Simulation summary

* Ni₃Mn₂Ge (#166): r²SCAN atomic volume 13 Å³/atom
* CuTi₃ (#123): r²SCAN electric field gradient (EFG) Vzz at copper nuclei -2.83 ×10²¹ V/m², EFG asymmetry parameter η at the Cu site 0.00, magnitude of CQ(Cu) 15.1 MHz, highest nuclear quadrupole resonance frequency of copper 7.53 MHz